Computed values

La$_{2}$Sc$_{4}$As$_{2}$S in Cm, -2.4% biaxial strain parallel to (001) by PET-OMat-S (machine-learned potential) -> ΔE vs. the undeformed cell 9.290 meV atom⁻¹, average in-plane stress (tensile positive) -2.591 GPa
A15 Nb3Pt in Pm-3n, -2% biaxial strain in the (110) plane by PET-OMat-S (machine-learned potential) -> ΔE vs. the undeformed cell 14.80 meV atom⁻¹, average in-plane stress (tensile positive) -6.998 GPa
manganese monotelluride (MnTe) in F$\bar{4}$3m, -1.5% biaxial strain parallel to (111) by MACE-MPA-0 (machine-learned potential) -> ΔE vs. the undeformed cell 2.836 meV atom⁻¹, average in-plane stress (tensile positive) -0.916 GPa
Na$_{2}$SeS in P6$_{3}$mc, -0.8% biaxial strain parallel to (10$\bar{1}$0) by PET-OMat-S (machine-learned potential) -> ΔE vs. the undeformed cell 0.488 meV atom⁻¹, average in-plane stress (tensile positive) -0.384 GPa
TiPt$_{2}$S$_{3}$Se$_{3}$ in P3m1, +1.6% biaxial strain parallel to (0001) by r2SCAN+D3(BJ) -> ΔE vs. the undeformed cell 5.537 meV atom⁻¹, average in-plane stress (tensile positive) 2.700 GPa
GaAlSTeSe in P1, -1% biaxial strain parallel to (100) by SevenNet-0+D3(BJ) (machine-learned potential) -> ΔE vs. the undeformed cell 1.270 meV atom⁻¹, average in-plane stress (tensile positive) -0.830 GPa
Al4ZrTi2O12 in R-3, +3% uniaxial strain along [11-20], other dimensions held by GGA-PBEsol -> ΔE vs. the undeformed cell 10.16 meV atom⁻¹, stress along the uniaxial loading direction (positive for tension) 10.96 GPa
CuAu-ordered Ga$_{2}$PAs, -1% biaxial strain parallel to (001) by GFN1-xTB (tight binding) -> ΔE vs. the undeformed cell 1.433 meV atom⁻¹, average in-plane stress (tensile positive) -1.010 GPa
HfCl4 in P2/c, +1% biaxial strain in the (001) plane by PET-MAD-S 1.6+D3(BJ) (machine-learned potential) -> ΔE vs. the undeformed cell 0.328 meV atom⁻¹, average in-plane stress (tensile positive) 0.184 GPa
sulfur(VI) oxide (SO$_{3}$) in P2$_{1}$/c, -1% strain applied along the [001] axis by SevenNet-0+D3(BJ) (machine-learned potential) -> ΔE vs. the undeformed cell 0.092 meV atom⁻¹, stress along the uniaxial loading direction (positive for tension) -0.233 GPa
In2Al2PAs3 in Cmm2, +3% biaxial strain in the (001) plane, other dimensions held by mBEEF -> ΔE vs. the undeformed cell 21.58 meV atom⁻¹, average in-plane stress (tensile positive) 4.229 GPa
LiH$_{3}$O$_{2}$ in C2/m, -0.75% biaxial strain parallel to (001) by rev-vdW-DF2 -> ΔE vs. the undeformed cell 0.282 meV atom⁻¹, average in-plane stress (tensile positive) -0.425 GPa
stannite-type copper cadmium tin selenide, +2.25% shear, axes [100] and [001] by r²SCAN -> ΔE vs. the undeformed cell 1.147 meV atom⁻¹, shear component of the stress tensor 0.673 GPa
alpha-rhombohedral elemental boron, +0.8% strain applied along the [11$\bar{2}$0] axis by MACE-MPA-0 (machine-learned potential) -> ΔE vs. the undeformed cell 0.360 meV atom⁻¹, stress along the uniaxial loading direction (positive for tension) 1.998 GPa
Re$_{3}$Ir in Pm$\bar{3}$m, +2% biaxial strain parallel to (001) by SCAN (remark: doubtful) -> ΔE vs. the undeformed cell 19.17 meV atom⁻¹
MgCd$_{3}$Zn$_{2}$S$_{6}$ in P3m1, -3% equibiaxial strain in (11$\bar{2}$0), other strain components zero by PET-MAD-S 1.6 (machine-learned potential) -> ΔE vs. the undeformed cell 19.70 meV atom⁻¹, average in-plane stress (tensile positive) -4.838 GPa
In$_{2}$Ga$_{3}$As$_{4}$Sb in I$\bar{4}$m2, +1% strain applied along the [100] axis by GGA-PBEsol -> ΔE vs. the undeformed cell 0.604 meV atom⁻¹, stress along the uniaxial loading direction (positive for tension) 0.810 GPa
Pb6SSeTe4 in Cm, no. 8, -3% biaxial strain in the (100) plane, other dimensions held by r²SCAN -> ΔE vs. the undeformed cell 21.14 meV atom⁻¹, average in-plane stress (tensile positive) -3.962 GPa
InSiTe$_{3}$ in P$\bar{3}$1m, +0.5% biaxial strain parallel to (0001) by vdW-DF2 -> ΔE vs. the undeformed cell 0.371 meV atom⁻¹, average in-plane stress (tensile positive) 0.328 GPa
UReB$_{3}$ in P6$_{3}$/mmc, +1.2% biaxial strain parallel to (0001) by SevenNet-l3i5 (machine-learned potential) -> ΔE vs. the undeformed cell 5.477 meV atom⁻¹, average in-plane stress (tensile positive) 6.367 GPa
Sr$_{2}$YBiO$_{2}$Te$_{3}$ in Cm, +1.2% biaxial strain parallel to (001) by PET-MAD-S 1.6 (machine-learned potential) -> ΔE vs. the undeformed cell 1.597 meV atom⁻¹, average in-plane stress (tensile positive) 0.759 GPa
Mg$_{4}$RhPd$_{2}$Ag in R$\bar{3}$m, +3% biaxial strain parallel to (11$\bar{2}$0) by SevenNet-0 (machine-learned potential) -> ΔE vs. the undeformed cell 10.87 meV atom⁻¹, average in-plane stress (tensile positive) 3.347 GPa
AgNiI$_{4}$ in C2, +3% shear, axes [010] and [100] by PET-OMat-S+D3(BJ) (machine-learned potential) (remark: doubtful) -> ΔE vs. the undeformed cell 0.753 meV atom⁻¹, shear component of the stress tensor 0.247 GPa
Cd$_{5}$Zn$_{2}$Se$_{2}$Te$_{5}$ in R3m, +0.8% strain applied along the [0001] axis by Stillinger-Weber (force field) -> ΔE vs. the undeformed cell 0.410 meV atom⁻¹, stress along the uniaxial loading direction (positive for tension) 0.541 GPa
BaCu2SnGe in I4mm, -1.2% biaxial strain in the (001) plane by MACE-MPA-0 (machine-learned potential) -> ΔE vs. the undeformed cell 1.508 meV atom⁻¹, average in-plane stress (tensile positive) -0.881 GPa
Y2AgCd in P4/mmm, +3.6% biaxial strain in the (001) plane, other dimensions held by MACE-MPA-0 (machine-learned potential) -> ΔE vs. the undeformed cell 24.67 meV atom⁻¹, average in-plane stress (tensile positive) 4.041 GPa
Tl$_{2}$BiO$_{5}$ in C2/c, ε = -2.25% along [100], all other strain components zero by MACE-MPA-0 (machine-learned potential) -> ΔE vs. the undeformed cell 3.455 meV atom⁻¹, stress along the uniaxial loading direction (positive for tension) -3.146 GPa
Sn7S2Se2Te3 in C2/m, +1.5% uniaxial strain along [100] by PET-OMAD-S (machine-learned potential) -> ΔE vs. the undeformed cell 1.471 meV atom⁻¹, stress along the uniaxial loading direction (positive for tension) 1.093 GPa
Ta$_{4}$Pt$_{5}$Pd in P4/mmm, +4.5% strain applied along the [100] axis by PET-OMAD-S (machine-learned potential) -> ΔE vs. the undeformed cell 21.42 meV atom⁻¹, stress along the uniaxial loading direction (positive for tension) 8.111 GPa
4H-Ge in P63/mmc, +4.5% shear strain between [11-20] and [1-100] by GFN1-xTB (tight binding) -> ΔE vs. the undeformed cell 5.104 meV atom⁻¹, shear component of the stress tensor 1.447 GPa
K$_{3}$SbO$_{4}$ in P$\bar{4}$3n, -3% biaxial strain parallel to (001) by GGA-PBEsol -> ΔE vs. the undeformed cell 9.743 meV atom⁻¹, average in-plane stress (tensile positive) -2.515 GPa
L12 Pt3Ag in Pm-3m, -0.5% uniaxial strain along [110] by EAM (force field) -> ΔE vs. the undeformed cell 0.232 meV atom⁻¹, stress along the uniaxial loading direction (positive for tension) -0.997 GPa